We ran DFT-r2SCAN on an O atom (bonded to 2 Ga and 1 Zn; 3.69 Å from the defect) at interstitial H (charge -1; as H on metal; nearest metals Zn at 1.6 Å, Ga at 2.0 Å, Zn at 3.0 Å, Zn at 3.1 Å and In at 3.2 Å) in amorphous InGaZnO4 of low density (5.53 g/cm³) (remark: such values missed their lab check; a learned potential made the glass; usually not the lowest form at this charge) and found that its electric quadrupole coupling constant C_Q of the O-17 nucleus is 4.15 MHz and its η_Q is 0.70.

When an ordered monolayer of the phosphonic acid C12H27O3P (R-PO(OH)2 → RPO3H* + ½ H2, R = dodecyl) on pristine W(110) (4.72 molecules per square nanometre, with 1 in the computational cell) is calculated with r²SCAN+rVV10 on rev-vdW-DF2 geometries (remark: not checked against measurements), the average reaction energy per adsorbate (uncoated surface and gas as reference, negative = favourable) is -4.05 eV and the work function of the unfunctionalized surface is 5.02 eV.